According to DFT (r2SCAN), the magnesium cadmium zinc sulfide MgCdZn$_{3}$S$_{5}$ in R3m (-2% uniaxial strain along [1-100]) (remark: without LO-TO splitting) has a highest-frequency Γ mode without LO–TO splitting of 398 cm⁻¹.
According to PET-OMat-S (machine-learned potential), ordered ZnSe$_{0.25}$Te$_{0.75}$ in P3m1 (remark: without LO-TO splitting) has a highest-frequency Γ mode without LO–TO splitting of 207 cm⁻¹.